When C on As's site next to Sn on Ga's site in zinc-blende GaAs in F-43m (charge 0) is calculated with r2SCAN meta-GGA (remark: such values missed their lab check, which had only other elements; one k-point can split like atoms by about 0.3 eV), the initial-state Ga 2p core-level binding-energy shift relative to the perfect crystal, averaged over 3 atoms 2.6 Å from the defect center is -0.04 eV, the initial-state Ga 2p core-level binding-energy shift relative to the perfect crystal, averaged over 3 atoms 5.3 Å from the defect center is 0.11 eV and the initial-state Ga 2p core-level binding-energy shift relative to the perfect crystal, averaged over 2 atoms 5.6 Å from the defect center is -0.11 eV.

When S on O's site next to a vacancy of Ga in β-Ga2O3 in C2/m (charge -3, on the Ga site with 4 O at 1.84 to 1.87 Å, the Ga site with 4 O at 1.84 to 1.87 Å, the Ga site with 4 O at 1.84 to 1.87 Å and the O site with 3 Ga at 1.84 to 1.94 Å) is calculated with r2SCAN meta-GGA (remark: such values missed their lab check, which had only other elements), the initial-state Ga 2p core-level binding energy shift relative to the pristine crystal for an atom 1.0 Å from the defect center is -0.97 eV, the initial-state Ga 2p core-level binding energy shift relative to the pristine crystal for an atom 2.4 Å from the defect center is -1.42 eV and the initial-state Ga 2p core-level binding-energy shift relative to the perfect crystal, averaged over 2 atoms 5.5 Å from the defect center is -0.67 eV.

We ran r2SCAN meta-GGA on Re at the Ga position (Re_Ga) in wurtzite GaN (in the q = +4 charge state) (remark: such values missed their lab check, which had only other elements) and found that its average initial-state Ga 2p core-level shift (CLS, binding-energy scale) from pristine bulk for 9 atoms in the shell 3.3 Å from the defect center, lower in value of the shell's 2 environments is 1.80 eV and its gallium 2p initial-state chemical shift in binding energy, referenced to the perfect lattice and averaged over the 3 atoms in the higher-valued of 2 distinct sets lying 3.3 Å from the centre of the defect is 1.85 eV.